First-principles data

- FePt3Ni3 (space group R3m): DFT-r2SCAN lattice constant a 2.676 Å, c 44.61 Å, volumetric mass density 14.72 g/cm3, average nearest-neighbor distance 2.530 Å, shortest interatomic distance d_min 2.439 Å
- ordered Sc0.5Al0.5N (space group Pmc21): DFT-PBEsol lattice constant a 3.408 Å, b-axis lattice constant 6.120 Å, c 4.455 Å